Simulation summary

1. orthorhombic SrCaZnSbAs [Cmc2$_1$]: r2SCAN+rVV10 Zn–As nearest-neighbor distance 2.57 Å, Zn–Sb nearest-neighbor distance 2.81 Å, Ca–As nearest-neighbor distance 2.89 Å, Sr–As nearest-neighbor distance 3.09 Å
2. Sr2Cu4ZnGe3 [P-4m2]: r2SCAN Cu–Ge nearest-neighbor distance 2.48 Å, Cu–Zn nearest-neighbor distance 2.49 Å, Sr–Ge nearest-neighbor distance 3.24 Å
3. Ca2La3Mg3 [Immm]: r2SCAN Ca–Mg nearest-neighbor distance 3.40 Å, La–Mg nearest-neighbor distance 3.43 Å
4. tetragonal intermetallic Hf$_2$NbRu$_3$ [P4/mmm]: r2SCAN Nb–Ru nearest-neighbor distance 2.76 Å, Hf–Ru nearest-neighbor distance 2.78 Å
5. monoclinic potassium yttrium neptunium telluride (K$_2$YNpTe$_4$) [P2/m]: r2SCAN+rVV10 Y–Te nearest-neighbor distance 3.11 Å, Np–Te nearest-neighbor distance 3.16 Å, K–Te nearest-neighbor distance 3.46 Å
6. rhombohedral intermetallic Zr$_2$CuZn$_{16}$ [R3m]: r2SCAN NN Zn–Zn separation 2.46 Å, Cu–Zn nearest-neighbor distance 2.55 Å, Zr–Cu nearest-neighbor distance 2.96 Å, Zr–Zn nearest-neighbor distance 2.98 Å
7. tetragonal intermetallic TaCuZn$_2$ [P4/mmm]: r2SCAN Cu–Zn nearest-neighbor distance 2.53 Å, NN Ta–Ta separation 2.81 Å
8. tetragonal cesium rubidium sulfide (CsRb$_3$S$_2$) [P-4m2]: r2SCAN+rVV10 Rb–S nearest-neighbor distance 3.35 Å, Cs–S nearest-neighbor distance 3.42 Å